First-principles data

Crystal & Case & Method & Remark & Result \\
\hline
the reaction CO2* → CO* + O* on Ru(10-15) precovered with 8.9 CO per nm² & 1.35 nm² cell & harmonic transition-state theory on r2SCAN+rVV10//rev-vdW-DF2 & the same calculation in rev-vdW-DF2 missed its lab check on clean surfaces' barriers; the layer rearranges into a higher form than its reference, and a lower one may exist; the search may have missed a lower arrangement of the layer; any barrier to entering the layer is left out & log10 of the reaction probability per collision from the gas (300 °C, if the layer doesn't block it) -3.9 \\
WSi$_{2}$(112) surface reaction WO$_{2}$* → WO* + O* (tetragonal structure, Si-terminated slab, 12.1 at./nm² of preadsorbed O) & surface cell area 1.24 nm² & harmonic transition-state theory on optB88-vdW//rev-vdW-DF2 & the same calculation in rev-vdW-DF2 missed its lab check on clean surfaces' barriers; the surface itself rearranges; the layer rearranges into a higher form than its reference, and a lower one may exist; may include a further rebuilding of the surface; any barrier to entering the layer is left out; no saddle, and the path may rise further & log10 of the reaction probability per collision from the gas (300 °C, if the layer doesn't block it) 0.0 \\
reaction ScCp2Cl* → Sc(cyclo[CCHCHCHCH])CpCl* + H* on Al/Sc-terminated Al3Sc(111) precovered with 10.3 H per nm² & surface cell area 2.03 nm² & harmonic transition-state theory on optB88-vdW//rev-vdW-DF2 & the same calculation in rev-vdW-DF2 missed its lab check on clean surfaces' barriers; any barrier to entering the layer is left out; may be too fast, as any rise to the separated fragments isn't counted & log10 of the reaction probability per collision from the gas (300 °C, if the layer doesn't block it) -3.8 \\
Si$_{2}$H$_{6}$* → 2 SiH$_{3}$* over Cl-covered, Si-terminated TaSi$_{2}$(10-12) at an Cl density of 9.2 nm⁻² & surface cell area 1.53 nm² & harmonic transition-state theory on optB88-vdW//rev-vdW-DF2 & the same calculation in rev-vdW-DF2 missed its lab check on clean surfaces' barriers; the layer has a lower arrangement that the search missed; the surface itself rearranges; counts from the reactant's rearranged layer; the top may be too high, as its layer is in a higher form than the reactant's; may include a further rebuilding of the surface; the layer is metastable; only an estimate, as no saddle converged & log10 of the reaction probability per collision from the gas (300 °C, if the layer doesn't block it) -28.4 \\
reaction Ru(C6H6)(chd)* → Ru(chd)* + C6H6* on Al-terminated RuAl(100) precovered with 22.3 Ru per nm² & 1.61 nm² cell, chd: 1,3-cyclohexadiene & harmonic transition-state theory on optB88-vdW//rev-vdW-DF2 & the same calculation in rev-vdW-DF2 missed its lab check on clean surfaces' barriers; the saddle has no imaginary mode on a rigid slab; the program warned about an electronic state; the search may have missed a lower arrangement of the layer; an earlier saddle may be higher; may be too fast, as any rise to the separated fragments isn't counted & log10 of the reaction probability per collision from the gas (300 °C) 0.0 \\
chd* → cyclo[CH$_{2}$CHCHCHCHCH]* + H* on Mo(110) at an I precoverage of 5.3 nm⁻² & 1.12 nm² cell, chd: 1,3-cyclohexadiene & harmonic transition-state theory on r2SCAN+rVV10//rev-vdW-DF2 & the same calculation in rev-vdW-DF2 missed its lab check on clean surfaces' barriers; the layer rearranges into a higher form than its reference, and a lower one may exist; any barrier to entering the layer is left out; may be too fast, as any rise to the separated fragments isn't counted & log10 of the reaction probability per collision from the gas (300 °C, if the layer doesn't block it) -1.3 \\
surface RuCl2(CO)3 splitting into RuCl2(CO)2 and CO, all adsorbed, on Ru/Si-terminated CsCl-type RuSi(110) precovered with 14.4 Si per nm² & surface cell area 0.97 nm² & harmonic transition-state theory on r2SCAN+rVV10//rev-vdW-DF2 & the same calculation in rev-vdW-DF2 missed its lab check on clean surfaces' barriers; the barrier may be too high, as the path starts above the reactants' lowest state; only an estimate, as no saddle converged; may be too fast, as any rise to the separated fragments isn't counted & log10 of the reaction probability per collision from the gas (300 °C) 0.0 \\
the reaction Ir(cod)(Cp)* → Ir(cyclo[CCHCHCHCH])(cod)* + H* on Ir(211) precovered with 1.6 (Cp) per nm² & 1.82 nm² cell, cod: 1,5-cyclooctadiene & harmonic transition-state theory on RPBE//rev-vdW-DF2 & the barrier may be far too high, as the path may not begin at the reactant's lowest pose; any barrier to entering the layer is left out; may be too fast, as any rise to the separated fragments isn't counted & log10 of the reaction probability per collision from the gas (300 °C, if the layer doesn't block it) -15.3 \\